Task: estimate the r2SCAN result for tetragonal LaPtAuIn2 (P4/nmm, #129).
Answer: width of the hyperbolic region 0.00 eV and mean imaginary dielectric constant ε₂ due to interband transitions at wavelengths of 800 to 2500 nm 36

Task: estimate the r2SCAN result for triclinic Ni5Pt6 (P1, #1).
Answer: bulk resistivity times mean free path along the axis where the product is largest 15.3 ×10⁻¹⁶ Ω m² and spin polarization P of the electric current 54 %

Q: What does r²SCAN+rVV10 give for Rb2KAg3As2 (R-3m)?
A: The electron density-of-states effective mass is 0.49 m₀, the effective density of states for electrons at T = 300 K is 8.5e+18 cm⁻³, the energy separation to the next conduction band is 0.77 eV, the hole eff. mass is 1.3 m₀, the m_dh* is 3.5 m₀ and the effective DOS N_v (T = 300 K) is 1.6e+20 cm⁻³.

Q: What does r2SCAN give for Y4Fe4Ga (C2/m)?
A: The bulk resistivity times mean free path along the axis where the product is largest is 40.9 ×10⁻¹⁶ Ω m².

Q: What does r2SCAN give for Sr3In4Sn2 (C2/m)?
A: The mean Sr Bader volume is 21.4 Å3, the mean In Bader volume is 32.9 Å3 and the mean Sn Bader volume is 42.2 Å3.

Q: What does r²SCAN+rVV10 give for TlIn2UTe4 (P2/m)?
A: The nearest-neighbour In–Te distance is 3.02 Å, the nearest-neighbour U–Te distance is 3.10 Å and the nearest-neighbour Tl–Te distance is 3.40 Å.

Q: What does r2SCAN give for orthorhombic Ca2Au4Zn5 (Fmmm, #69)?
A: The shear modulus is 29.1 GPa, the E-modulus is 78.2 GPa, the transverse contraction ratio is 0.35, the crystal density is 9.34 g/cm3, the modulus of hydrostatic compression is 82.2 GPa and the A^U is 0.20.

Task: estimate the r²SCAN+rVV10 shifted to the HSE06 gap result for monoclinic Na3La2CeS6 (C2/m, #12).
Answer: direct optical absorption onset E_onset at 1 μm⁻¹ 3.05 eV, computed absorption onset energy minus bandgap 0.14 eV, direct optical absorption onset E_onset at 10 μm⁻¹ 5.34 eV, α at 589 nm (direct transitions only) 0.00 per μm and ideal PCE at 0.5 μm absorber thickness (direct transitions only) 3.2 %